Ti on Sn's site in rutile SnO2 [P42/mnm] (neutral) was studied in HSE, where its on-site force constant of Ti (softest direction) equals 14.3 eV/Å², its on-site force constant of Ti (intermediate direction) equals 15.4 eV/Å² and its on-site force constant of Ti (stiffest direction) equals 22.8 eV/Å².
Ti on Zn's site in ZnInGaO4 [R3m] (ordered model, charge +2) was studied in r²SCAN, where its on-site force constant of Ti (softest direction) equals 26.5 eV/Å², its on-site force constant of Ti (intermediate direction) equals 32.0 eV/Å² and its on-site force constant of Ti (stiffest direction) equals 32.0 eV/Å².